Simulation summary

When Fr2NaAs (space group P63/mmc) is calculated with r2SCAN+rVV10, the mean Fr Bader volume is 51.6 Å³, the mean Na Bader volume is 12.3 Å³ and the mean As Bader volume is 56.0 Å³. When Ti3VGa2N2 (space group P3m1) is calculated with r2SCAN, the compression modulus is 170 GPa. We ran r2SCAN on cubic Laves phase CaPd2 and found that its reflectivity for light of wavelength 450 nm is 47 %, its reflectivity for light of wavelength 550 nm is 57 %, its reflectivity for light of wavelength 633 nm is 64 % and its reflectivity for light of wavelength 650 nm is 65 %. When ZnN4H8Cl2 (space group C2/m) is calculated with r2SCAN+rVV10, the band gap pressure coefficient is 37.4 meV/GPa, the calculated hydrostatic deformation potential of the gap (dE_g/dlnV) is -1.19 eV, the calculated direct-gap volume deformation potential aV is -1.54 eV and the K is 31.8 GPa. When Y3Pt9GaB2 (space group P-3m1) is calculated with r2SCAN, the Y 4d electron count per atom (filled states) is 1.9, the centroid of the occupied Y 4d PDOS (EF = 0) is -3.53 eV, the Pt 5d electron count per atom (filled states) is 8.9, the centroid of the occupied Pt 5d PDOS (EF = 0) is -3.90 eV, the Ga 4s electron count per atom (filled states) is 1.1 and the centroid of the occupied Ga 4s PDOS (EF = 0) is -8.05 eV. When C6H16N2O6P2Pb (space group C2/c) is calculated with r2SCAN+rVV10, the C11 is 72.1 GPa, the C12 is 17.3 GPa, the C13 is 21.5 GPa, the C22 is 29.6 GPa, the C23 is 15.5 GPa and the C33 is 34.3 GPa. When Pb2GeS4 (space group P21/c) is calculated with r2SCAN+rVV10, the mean Pb Bader volume is 25.7 Å³, the mean Ge Bader volume is 12.6 Å³ and the mean S Bader volume is 28.6 Å³. When RbRu2(P2O7)2 (space group P-1) is calculated with r2SCAN, the effective hole mass 6° away from the [11−1] direction is 1.3 mₑ and the effective hole mass 10° away from the [1−1−1] direction is 13 mₑ. When FeIrAl2 (space group P4/mmm) is calculated with r2SCAN, the Fe–Al nearest-neighbor distance is 2.57 Å and the Ir–Al nearest-neighbor distance is 2.58 Å. When NiRuPt2 (space group Pmmm) is calculated with r2SCAN, the normalized volume derivative of the magnetic moment, (V/M)(dM/dV) is 5.02 and the K is 234 GPa. When Ta8Al7 (space group P42/mnm) is calculated with r2SCAN, the Ta 5d electron count per atom (filled states) is 4.1, the centroid of the occupied Ta 5d PDOS (EF = 0) is -2.08 eV, the Al 3p electron count per atom (filled states) is 2.3 and the centroid of the occupied Al 3p PDOS (EF = 0) is -3.39 eV. We ran r2SCAN on Y2RuF2 (space group I4/mmm) and found that its plasma energy is 2.63 eV, its Fermi-surface rms average of vF is 4.59 ×10⁵ m/s, its ρ0λ product is 34.1 ×10⁻¹⁶ Ω m², its minimum plasma energy ħω_p is 0.80 eV, its highest plasma frequency ωp in any direction is 3.17 eV and its resistivity scaling figure of merit ρλ for the best axis is 23.6 ×10⁻¹⁶ Ω m².